Computed values

amorphous InGaZnO_x (In/Ga/Zn molar ratio 4/1/1), In atom (bonded to 5 O; to 6 O without the defect; 4.00 Å from the defect) at an O vacancy (charge +2; the missing O was bonded to 2 In and 1 Ga; nearest metals In at 2.1 Å, In at 2.2 Å, Ga at 2.2 Å, In at 3.2 Å and In at 3.9 Å) by DFT-r2SCAN (remark: not checked against measurements; a learned potential made the glass; without the cell's charged background, about 0.2 eV higher per unit of positive charge; with the core hole its sign may differ) -> initial-state contribution to the In 1s binding energy shift from the average over In atoms in the defect-free film 0.10 eV, initial-state In 1s core-level binding energy shift relative to the same atom in the defect-free structure 0.30 eV
hydrogen-passivated Si(100)-2×1 surface with one hydrogen atom on each dimer atom, etch step (*Si)2(*SiH)Si(NH2) + H2O(g) → (*Si)2Si(NH2)(OH) + *SiH2 (H2O breaking the Si-Si dimer bond), simulation box with 1.18 nm² in-plane area by RPBE//r2SCAN+rVV10 (remark: r2SCAN+rVV10 missed its lab check on barriers) -> reaction barrier measured from the adsorbed initial state 1.52 eV, barrier height relative to the separated reactants 1.50 eV, activation energy of the reverse reaction 1.79 eV
neutral loss of AsH3 on electron ionization of gaseous BCl(AsH3) (products: BCl⁺ + AsH3 + 2 e⁻) by B2GP-PLYP-D3(BJ)//ωB97X-D3(BJ) (remark: not checked against measurements; the neutral has a lower form) -> thermodynamic threshold energy at 0 K 9.79 eV
free pair of neutral potassium and niobium atoms, unrestricted formalism, lowest electronic state obtained by scalar-relativistic r2SCAN -> twice the total spin projection (2S_z) at 0.7 Å 0.00, twice the total spin projection (2S_z) at 0.8 Å 2, twice the total spin projection (2S_z) at 0.9 Å 2, twice the total spin projection (2S_z) at 1 Å 2, twice the total spin projection (2S_z) at 1.1 Å 4, twice the total spin projection (2S_z) at 1.2 Å 4
an isolated pair of neutral Tc and Tl atoms, lowest electronic state found, classical scattering by the repulsive part of the potential, by centre-of-mass energy by scalar-relativistic r2SCAN (remark: not checked against measurements) -> σm at 100 eV 5.63 Å², σm at 300 eV 3.61 Å², σm at 1000 eV 2.08 Å², σm at 3000 eV 1.17 Å²
CuNi2Ti (space group Pmmn), top surface (101), transport within that plane at right angles to [010], monocrystalline, completely diffuse boundary scattering, cell chosen with a < b by r2SCAN + a Boltzmann size-effect model (remark: not checked against measurements; its bulk resistivity comes from a calculation that missed its lab check) -> film resistivity ρ at t = 5 nm, T = 295 K 35.9 μΩ cm, film resistivity ρ at t = 10 nm, T = 295 K 27.7 μΩ cm, film resistivity ρ at t = 20 nm, T = 295 K 23.5 μΩ cm
a-Si3N4 surface bearing 4.3 NH2 groups and 4.3 NH groups per nm², reaction Ru(C6H6)(chd) → Ru(C6H6)* + chd (Ru(C6H6)(chd) = (benzene)(1,3-cyclohexadiene)ruthenium) at a full inhibitor layer of acetylacetone (enol) (bound by Hacac + NH2* → C5H7O2* + NH3; 3.4 per nm²), supercell area 1.16 nm², p_gas = 10 Pa by transition-state theory on HSE06-D3(BJ)//r2SCAN+rVV10 (remark: not checked against measurements; a structure isn't fully relaxed; from a constrained structure, not a true saddle; its edge-sharing tetrahedra may be unusually reactive; one patch of a glass that a learned potential made; other bonds change too; the slab has a lower form; with estimated vibrations) -> log10[k(250 °C)/s⁻¹] for the adsorbed precursor state reacting -59.5
bare Mo(110) surface, reaction MoCl5 → MoCl4* + Cl* at a full inhibitor layer of benzenethiol (bound by PhSH → C6H5* + S* + ½ H2; 2.0 per nm²), less one molecule per cell,, supercell area 1.54 nm², p_gas = 10 Pa by transition-state theory on optB88-vdW//r2SCAN+rVV10 (remark: not checked against measurements; from a constrained structure, not a true saddle; other bonds change too; with estimated vibrations) -> log10 of the rate constant of the reverse reaction in s⁻¹ at 400 °C 10.5
elementary step cyclo[CH(SiI)CHCHCHCH]_ads → Cp_ads + SiI_ads at the silicon-terminated Mo3Si(110) surface by r2SCAN+rVV10//rev-vdW-DF2 (remark: the same calculation in rev-vdW-DF2 missed its lab check; the barrier may be far too high, as the path may not begin at the reactant's lowest pose; no saddle was found on the path) -> E_max(proposed path) − E(adsorbed reactant) 0.64 eV
the reaction CHC(O)CH2O* + O* → CHC(O)CHO* + OH* on Cu(111) by r2SCAN+rVV10//rev-vdW-DF2 (remark: not checked against measurements) -> ΔEr (each adsorbed species calculated separately) -0.07 eV
InAs (F-43m) with C on 6.25% of the As sites (1.1×10²¹ cm⁻³), periodic array of neutral dopants, at the undoped r2SCAN+rVV10 lattice, no spin-orbit coupling by HSE06 on r2SCAN geometries (remark: this method missed its lab check) -> calculated bandgap shift of the undoped host with the same number of holes and a uniform compensating background -0.011 eV, blue shift of the absorption edge of the undoped host at the same hole concentration in jellium 0.585 eV, hole optical effective mass (undoped host, same hole concentration, jellium background) 0.478 m0, unscreened plasma energy of the undoped host at the same hole concentration with a jellium background 1.79 eV
slab model of the tetragonal ZrO2 (112) surface (P42/nmc, free-standing, 10 cation layers), clean slab, indexed to a 3.6 × 3.6 × 5.2 Å bulk cell by r2SCAN+rVV10 (remark: not checked against measurements) -> in-plane surface stress τ in the direction of the 5.08 Å cell vector (positive in tension) -2.20 N/m, τ⊥ (surface stress normal to the 5.08 Å cell edge, tension positive) 5.35 N/m, unsigned shear surface stress along the cell's 5.08 Å side 0.02 N/m
a 3-layer stack of MoSi2N4 in AbBcBbA CaAbAaC AcCbCcA stacking, sites lettered from the bottom, anions in capitals by r2SCAN+rVV10 (remark: not checked against measurements) -> layer 2 contribution to the CBM (layers counted from the bottom) 0.00 %, layer 3 contribution to the CBM (layers counted from the bottom) 0.00 %
gaseous YI2(OH), name: hydroxodiiodoyttrium by binary-encounter-Bethe (BEB) theory on Hartree-Fock orbitals with an ωB97M-V threshold (remark: not checked against measurements; Hartree-Fock's electronic state may differ from DFT's) -> total electron-impact ionization cross section Q_ion(70 eV) 16.1 Å², total electron-impact ionization cross section Q_ion(100 eV) 15.0 Å², total electron-impact ionization cross section Q_ion(200 eV) 11.2 Å², total electron-impact ionization cross section Q_ion(500 eV) 6.33 Å², total electron-impact ionization cross section Q_ion(1000 eV) 3.78 Å²
amorphous InGaZnO_x (In/Ga/Zn molar ratio 1/3/6), O atom (bonded to 1 In and 3 Zn; 2.71 Å from the defect) at an O vacancy holding one H (charge +1; as H on metal; the missing O was bonded to 1 Ga and 3 Zn; nearest metals Zn at 1.7 Å, Zn at 1.9 Å, Zn at 2.2 Å, Ga at 2.9 Å and Zn at 2.9 Å) by LAK on r2SCAN geometries (remark: such values missed their lab check; a learned potential made the glass) -> C_Q (e²qQ/h) of ¹⁷O 1.50 MHz
monoclinic HfO2 (space group P21/c), Mg on Hf's site next to a vacancy of O, charge +1, spin 1/2, on the O site with 3 Hf at a mean 2.08 Å, about C1 symmetry, nucleus: O with 1 Mg at 2.18 Å and 2 Hf at 2.18 to 2.28 Å, with the most spin by DFT-HSE06 (remark: this charge is never the stable one) -> ¹⁷O hyperfine coupling (Axx + Ayy + Azz)/3 -44.9 MHz, electron–nuclear dipolar coupling constant T for ¹⁷O (A∥ = A_iso + 2T) -123 MHz, ¹⁷O quadrupole coupling constant -14.2 MHz, ηQ 0.10, N↑ − N↓ in the atom's Voronoi cell 0.828 electrons, local s-channel spin population (PAW-sphere projection) 0.012 electrons
gas-phase reaction SnCl2 + HCOOH → Sn(HCOO)Cl + HCl by CCSD(T)//ωB97X-D3(BJ) (remark: the same calculation in ωB97M-V missed its lab check on activation energies; its basis overbinds saddles with such heavy atoms, so the barrier is probably too low) -> enthalpy of the singlet transition state relative to the separated reactants at 298 K -0.8 kJ mol⁻¹
free pair of neutral calcium and chromium atoms, energetically lowest electronic state obtained by scalar-relativistic r2SCAN -> energy separation of the two lowest-lying electronic configurations found at an internuclear distance of 2.6 Å 0.66 eV
Al on Hf's site in a stack of amorphous HfO2 between TiN(001) electrodes with 5.2 more O per nm², within the amorphous HfO2 layer, d = 5.6 Å from the electrode's outermost plane, interface 1, 7 O neighbours, 8.6×10¹³ cm^-2 by LAK (remark: one site in one model; includes a wider rearrangement of the stack; not checked against measurements) -> E_f at the electrode Fermi level, relative to fcc Al and hcp Hf 2.21 eV
Ru thermal ALD on Ru(0001) with Ru(DMBD)(CO)3 as the precursor and N2O as the co-reactant, doses: 10 Pa for 2 s then 100 Pa for 10 s, with 5 s purges, dmbd: 2,3-dimethylbutadiene by a mean-field microkinetic model on rev-vdW-DF2 (worse than guessing on published processes) (remark: this model missed its lab check; the model has no sink for the precursor's carbon, so any that stays limits growth; self-limited growth) -> net Ru gain per ALD cycle at a substrate temperature of 400 °C 3.6 atoms/nm²
polar orthorhombic Hf0.5Zr0.5O2 (space group 29) with a cation-site Ge fraction of 6.25%, epitaxially strained to the (111) plane of the polar phase at 0% biaxial strain, in its own lowest-energy orientation, single Hf15Zr15Ge2O64 SQS by DFT-r2SCAN (remark: not checked against measurements) -> shortest lattice parameter of the pseudocubic cell 5.021 angstrom, bpc (apc ≤ bpc ≤ cpc) 5.059 angstrom, length of the longest pseudocubic cell edge 5.309 angstrom
the gas-phase dissociation SiCl3(Me-amd)⁻ → SiCl3⁻ + Me-amd, Me-amd: N,N'-dimethylacetamidinato by ωB97M-V//ωB97X-D3(BJ) (remark: not checked against measurements) -> reaction energy for dissociation at 0 K 1.69 eV
gaseous SiH2(py), name: dihydrido(pyridine)silicon by ωB97M-V//ωB97X-D3(BJ) -> C 2p character of the excess-electron orbital in the relaxed anion 72 %, N 2p character of the excess-electron orbital in the relaxed anion 23 %, √⟨r²⟩ of the excess-electron orbital at the anion's equilibrium structure 2.0 angstrom
polar orthorhombic (Pca21) HfO2 with Lu on 3.12% of the cation sites and Ta on 3.12% of the cation sites, stress-free, one quasi-random Hf30LuTaO64 cell, uniform polarization reversal with oxygen crossing the cation planes, through Pbcm by HSE06 on r2SCAN+rVV10 geometries -> calculated E_gap (at the transition state) 5.41 eV
Ta in place of one Co atom 0.2 Å below the Al/Co-terminated CoAl(110) surface by rev-vdW-DF2 (remark: this method missed its lab check on pure metals; reference state: run without spin, though it may be magnetic) -> energy of segregation from the corresponding site 4.1 Å deep to this site (negative if favorable) -1.34 eV
CuAu3 (space group Pm-3m), (110) top surface, current in that plane and perpendicular to [001], single crystal with fully diffuse surfaces by r2SCAN + a Boltzmann size-effect model (remark: not checked against measurements; its bulk resistivity comes from a calculation that missed its lab check) -> line resistivity at 295 K (5 nm CD, aspect ratio 1) 24.0 μΩ cm, line resistivity at 295 K (10 nm CD, aspect ratio 1) 14.7 μΩ cm, line resistivity at 295 K (20 nm CD, aspect ratio 1) 9.92 μΩ cm
S at the Cu(111)/TaN(0001) coincidence interface with N-terminated WC-type TaN, one solute per 0.66 nm² of interface, lattice-matched at 4:3 surface cells with a 30° twist, mismatch strain of -0.6% and -0.6% taken up by TaN by DFT-PBEsol (remark: the same calculation in r2SCAN missed its lab check; an idealized interface, with no sites tried inside the TaN; the fracture surfaces are metastable) -> free-surface minus interface segregation energy per solute atom (Rice-Wang, negative = embrittling), with the solute on the Cu fracture surface -1.81 eV
dissociative (e,2e) ionization of gas-phase Zn(OH) to OH⁺ and neutral Zn by CCSD(T)//ωB97X-D3(BJ) (remark: not checked against measurements) -> thermodynamic threshold energy at 0 K 14.76 eV
a-In2O3, O atom (neighbours In at 2.04 Å (which has 5 O), In at 2.05 Å (5 O), In at 2.14 Å (5 O)), no defects, quench #2, broadening = 1 eV, energy calibrated to expt. ZnO peak by r2SCAN with half a core hole (remark: not checked against measurements; a learned potential made the glass) -> oxygen K-edge photoabsorption cross section at peak 1 of 3 1.09 Mb, absolute height of the 2nd of 3 peaks in the oxygen K-edge absorption spectrum 0.96 Mb, σ_peak (O K-edge XAS, peak 3 of 3) 0.71 Mb
Al2O3, recoiling O atom, corundum structure, bonded to 4 Al, 190-atom cell at 0 K, kicked along [-0.23 1 -0.77 0.51], 55° from pointing at a bonded neighbour, on a line that passes 0.7 Å from the O atom 2.6 Å ahead, one trajectory after a recoil of 39.1 eV by r2SCAN molecular dynamics -> PKA kinetic energy at t = 27.37 fs 4.42 eV, PKA kinetic energy at t = 42.4 fs 1.32 eV, PKA kinetic energy at t = 62.84 fs 0.74 eV, PKA kinetic energy at t = 92.33 fs 0.27 eV, PKA kinetic energy at t = 138.94 fs 0.23 eV, PKA kinetic energy at t = 208.87 fs 0.03 eV
gaseous dichlorodioxotungsten (WO2Cl2), W atom (bonded to 2 O and 2 Cl), isolated gas-phase molecule by PBEsol ΔSCF on r2SCAN+rVV10 geometries (remark: its lab check passed, but lacked some of these elements; its calibration, in a metal, may not carry over; less sure for a transition metal in a compound) -> W 4f7/2 ionization potential (IP, relative to vacuum, aligned to one experimental line) 41.93 eV
amorphous InGaZnO_x (In/Ga/Zn molar ratio 3/1/1), O atom (bonded to 1 In and 2 Ga; 3.05 Å from the defect) at an O vacancy (charge 0; the missing O was bonded to 3 In; nearest metals In at 1.7 Å, In at 1.8 Å, In at 2.2 Å, In at 3.2 Å and Ga at 3.6 Å) by LAK on r2SCAN geometries (remark: such values missed their lab check; a learned potential made the glass) -> C_Q (e²qQ/h) of ¹⁷O 3.37 MHz